DFT results

| Formula | Space group | System | experiment | Theory | Remark | Highest spin moment of any atom [μB] |
|---|---|---|---|---|---|---|
| TlCrMn2O6 | P21/c | - | - | PBE+U | - | 3.920 |
| ScBi<sub>2</sub>FeO<sub>6</sub> | R3, #146 | +2.25% biaxial strain in the (0001) plane | - | PBEsol+U | not the ground state | 4.236 |
| SrNdV<sub>2</sub>O<sub>5</sub> | P4/mmm, #123 | - | - | HSE06 hybrid DFT | - | 2.992 |
| W<sub>2</sub>CrB<sub>2</sub> | Pnnm, #58 | - | - | GGA-PBE | - | 0.000 |
| pyrochroite H<sub>2</sub>MnO<sub>2</sub> | - | - | ordered moment 4.9 μB (trigonal, for Mn, 4.2 K) | HSE06 hybrid DFT | not the ground state | 4.598 |
| BaCoGe<sub>2</sub>O<sub>6</sub> | C2/c, #15 | - | - | PBE+U | - | 2.730 |
| MnI<sub>2</sub> | - | sheet | - | PBEsol+U | - | 4.405 |
| MnZnSe<sub>2</sub> | P3m1, #156 | -2.4% biaxial strain in the (11-20) plane | - | r2SCAN meta-GGA | - | 4.401 |